DFT results

Task: estimate the r²SCAN result for an H atom (neighbours In at 1.77 Å (which has 4 O), In at 2.40 Å (5 O); nearest O at 2.75 and 2.79 Å) at an O vacancy holding one H (charge -1; as H on metal; the missing O was bonded to 3 In and 1 Zn; nearest metals In at 1.8 Å, In at 2.3 Å, Zn at 2.7 Å, In at 3.7 Å and In at 3.8 Å) in a-In-Zn-O (cation ratio In:Zn = 2:1) (remark: such values missed their lab check, which had only other elements; a learned potential made the glass; it may ionize in a larger cell; metals trap two of the electrons, and in HSE06 such forms are almost never as stable as charge +1).
Answer: ²H C_Q 0.049 MHz and electric field gradient asymmetry parameter 0.24

Q: What does HSE06 on r2SCAN geometries give for an H atom (of a hydroxyl; nearest O at 1.002 and 1.65 Å; its O has Ga at 1.83 Å (which has 4 O), Zn at 1.97 Å (5 O)) at interstitial H (charge -1; as a hydroxyl; nearest metals Ga at 2.4 Å, Zn at 2.4 Å, In at 2.5 Å, In at 2.8 Å and Ga at 3.3 Å) in melt-quenched amorphous InGaZnO4 (quench rate 3 K/ps) (remark: such values missed their lab check, which had only other elements; a learned potential made the glass; it may ionize in a larger cell; metals trap two of the electrons, and in HSE06 such forms are almost never as stable as charge +1; includes a lasting rearrangement of the glass)?
A: The ²H C_Q is 0.185 MHz and the electric field gradient asymmetry parameter is 0.13.

Task: estimate the HSE06 on r2SCAN geometries result for an H atom (neighbours In at 1.80 Å (which has 5 O), In at 2.22 Å (4 O); nearest O at 2.48 and 2.70 Å; H at 2.28 Å) at an O vacancy holding two H (charge 0; as two H on metals; the missing O was bonded to 4 In; nearest metals In at 2.1 Å, In at 2.2 Å, In at 2.3 Å, In at 2.4 Å and Ga at 3.2 Å) in a-InGaZnO (In:Ga:Zn = 4:1:1) (remark: such values missed their lab check, which had only other elements; a learned potential made the glass).
Answer: ²H C_Q 0.055 MHz and electric field gradient asymmetry parameter 0.24

Task: estimate the HSE06 on r2SCAN geometries result for an H atom (of a hydroxyl; nearest O at 0.972 and 2.41 Å; its O has Zn at 2.08 Å (which has 4 O), In at 2.17 Å (6 O), Zn at 2.21 Å (6 O)) at interstitial H (charge +1; as a hydroxyl; nearest metals Zn at 2.5 Å, In at 2.6 Å, Zn at 2.7 Å, Ga at 2.9 Å and Zn at 2.9 Å) in amorphous In-Ga-Zn oxide (In:Ga:Zn = 2:1:1) (remark: such values missed their lab check, which had only other elements; a learned potential made the glass; includes a lasting rearrangement of the glass).
Answer: ²H C_Q 0.283 MHz and electric field gradient asymmetry parameter 0.05

Q: What does HSE06 on r2SCAN geometries give for an H atom (of a hydroxyl; nearest O at 0.988 and 1.76 Å; its O has Zn at 2.08 Å (which has 4 O), Zn at 2.11 Å (4 O), In at 2.13 Å (5 O)) at interstitial H (charge +1; as a hydroxyl; nearest metals Zn at 2.4 Å, Zn at 2.6 Å, Ga at 2.6 Å, In at 2.8 Å and Ga at 2.8 Å) in a-InGaZnO (In:Ga:Zn = 1:1:2) (remark: such values missed their lab check, which had only other elements; a learned potential made the glass)?
A: The ²H C_Q is 0.224 MHz and the electric field gradient asymmetry parameter is 0.04.

Task: estimate the LAK on r2SCAN geometries result for an H atom (neighbours Ga at 1.54 Å (which has 5 O), Ga at 2.13 Å (3 O); nearest O at 2.32 and 2.52 Å) at an O vacancy holding one H (charge -1; as H on metal; the missing O was bonded to 3 Ga; nearest metals Ga at 1.7 Å, Ga at 1.7 Å, Ga at 2.0 Å, Ga at 3.3 Å and Ga at 3.3 Å) in amorphous Ga2O3 (a-Ga2O3) (remark: such values missed their lab check, which had only other elements; a learned potential made the glass; metals trap two of the electrons).
Answer: ²H C_Q 0.092 MHz and electric field gradient asymmetry parameter 0.00

Q: What does LAK on r2SCAN geometries give for an H atom (of a hydroxyl; nearest O at 0.997 and 1.76 Å; its O has Ga at 1.93 Å (which has 4 O), Ga at 2.03 Å (5 O), In at 2.46 Å (6 O)) at interstitial H (charge +1; as a hydroxyl; nearest metals Ga at 2.5 Å, In at 2.6 Å, Ga at 2.6 Å, Ga at 2.7 Å and In at 2.8 Å) in a-In-Ga-O (cation ratio In:Ga = 1:5) (remark: such values missed their lab check, which had only other elements; a learned potential made the glass)?
A: The ²H C_Q is 0.198 MHz and the electric field gradient asymmetry parameter is 0.11.

Task: estimate the LAK on r2SCAN geometries result for an H atom (neighbours In at 1.74 Å (which has 4 O), In at 2.32 Å (5 O); nearest O at 2.40 and 2.62 Å) at an O vacancy holding one H (charge -1; as H on metal; the missing O was bonded to 4 In; nearest metals In at 1.7 Å, In at 2.3 Å, In at 2.4 Å, In at 2.7 Å and In at 3.2 Å) in amorphous In-Ga oxide (In:Ga = 3:1) (remark: such values missed their lab check, which had only other elements; a learned potential made the glass; it may ionize in a larger cell; metals trap two of the electrons, and in HSE06 such forms are almost never as stable as charge +1).
Answer: ²H C_Q 0.053 MHz and electric field gradient asymmetry parameter 0.38

Q: What does HSE06 on r2SCAN geometries give for an H atom (neighbours In at 1.76 Å (which has 4 O), Zn at 1.99 Å (4 O); nearest O at 2.48 and 2.52 Å; H at 2.17 Å) at an O vacancy holding two H (charge 0; as two H on metals; the missing O was bonded to 3 In and 1 Zn; nearest metals In at 2.0 Å, Zn at 2.3 Å, In at 2.5 Å, In at 2.5 Å and Zn at 2.6 Å) in a-InGaZnO (In:Ga:Zn = 2:1:3) (remark: such values missed their lab check, which had only other elements; a learned potential made the glass)?
A: The ²H C_Q is 0.064 MHz and the electric field gradient asymmetry parameter is 0.09.

Q: What does LAK on r2SCAN geometries give for an H atom (of a hydroxyl; nearest O at 0.971 and 2.42 Å; its O has In at 2.22 Å (which has 5 O), Ga at 2.22 Å (6 O), In at 2.43 Å (6 O)) at interstitial H (charge +1; as a hydroxyl; nearest metals In at 2.6 Å, Ga at 2.6 Å, In at 2.7 Å, In at 2.8 Å and In at 3.5 Å) in amorphous In-Ga oxide (In:Ga = 2:1) (remark: such values missed their lab check, which had only other elements; a learned potential made the glass)?
A: The ²H C_Q is 0.287 MHz and the electric field gradient asymmetry parameter is 0.01.

Q: What does LAK on r2SCAN geometries give for an H atom (neighbours Zn at 1.64 Å (which has 3 O), In at 1.86 Å (5 O); nearest O at 2.56 and 2.61 Å) at interstitial H (charge -1; as H on metal; nearest metals Zn at 1.6 Å, In at 1.9 Å, In at 2.8 Å, Ga at 3.1 Å and In at 3.4 Å) in a-InGaZnO (In:Ga:Zn = 3:2:1) (remark: such values missed their lab check, which had only other elements; a learned potential made the glass; usually not the lowest form at this charge; includes a lasting rearrangement of the glass)?
A: The ²H C_Q is 0.088 MHz and the electric field gradient asymmetry parameter is 0.11.

Task: estimate the LAK on r2SCAN geometries result for an H atom (neighbours Zn at 1.67 Å (which has 3 O), Zn at 1.70 Å (4 O); nearest O at 2.59 and 2.60 Å) at an O vacancy holding one H (charge -1; as H on metal; the missing O was bonded to 4 Zn; nearest metals Zn at 1.7 Å, Zn at 1.8 Å, Zn at 1.9 Å, Zn at 2.1 Å and Zn at 3.2 Å) in a-In-Zn-O (cation ratio In:Zn = 1:5) (remark: such values missed their lab check, which had only other elements; a learned potential made the glass; it may ionize in a larger cell; metals trap two of the electrons, and in HSE06 such forms are almost never as stable as charge +1).
Answer: ²H C_Q 0.084 MHz and electric field gradient asymmetry parameter 0.05